Computed values

With r²SCAN, we obtain for KTaS4 [P31] a net magnetic moment of 0.00 μB/atom.
With r2SCAN+U, we obtain for FeOsO<sub>4</sub> [C2/m, #12] a bulk modulus of 210 GPa.
With r2SCAN+rVV10, we obtain for B3P2S [R-3m] a density of 2.81 g/cm³, a cohesive energy of 5.26 eV/atom and a states at Fermi level of 0.087 per eV per atom.
With r²SCAN, we obtain for LiCuMn<sub>3</sub>Se<sub>4</sub> [P3m1, #156] a shear modulus of 15 GPa and a Young's modulus of 41 GPa.
With r²SCAN, we obtain for a (210)-oriented Ba<sub>2</sub>PbWO<sub>6</sub> surface [Fm-3m, #225] (remark: perhaps lowered by a distortion) a surface energy of 0.37 J/m2.
With r²SCAN, we obtain for a (100)-oriented MnRhB surface [Pnma, #62] a work function of 3.66 eV.
Calculations on the (101) surface of Cr7MnSi16 [P4/mmm] with r²SCAN yield a surface energy of 2.24 J/m2.
Calculations on CuVO<sub>3</sub> [Im-3, #204] with r2SCAN+U yield a largest atomic moment of 0.71 μB, a magnetisation of 0.00 T and a size of the spin polarisation at Fermi level of 100 %.